Computed values

Crystal, Theory, Remark, Electron barrier [eV], Hole barrier [eV]
Im-3m W(110)/R3m MoS2(0001) contact, r2SCAN+rVV10 with HSE06 band edges, this method failed a lab check: a barrier's change between two metals on one substrate, 0.67, 0.74
1L-SnS2 on a ZrSiSe electrode, r2SCAN+rVV10 with HSE06 band edges, "this method failed a lab check: a barrier's change between two contacts, against spectra", 0.296, 2.167
Fm-3m DyH2(111)/C2/c YNbO4(22-1) contact, r2SCAN+rVV10 with HSE06 band edges, this method failed a lab check: a barrier's change between two metals on one substrate; 4f levels left out, 0.52, 4.67
Ti2Ga contact to InAlP2(001), r2SCAN with HSE06 band edges, this method failed its lab check, 0.94, 1.29